First-principles data

With r2SCAN+U, we obtain for Mn2VCl6 (P-31m) a mean atomic volume of 22 Å³/atom.
With r²SCAN, we obtain for layered perovskite MgRb2F4 a mean atomic volume of 16 Å³/atom.
With r2SCANh, we obtain for LiLuW2O8 (P2/c) a mean atomic volume of 12 Å³/atom.
Calculations on NaMoO2 (R-3m) with r2SCAN+rVV10 yield a mean atomic volume of 10 Å³/atom.